Calculated properties

ZrSnS4 (P2/m, monoclinic), free-standing 2D crystal, 1-layer slab; DFT-LDA; ionisation energy 6.70 eV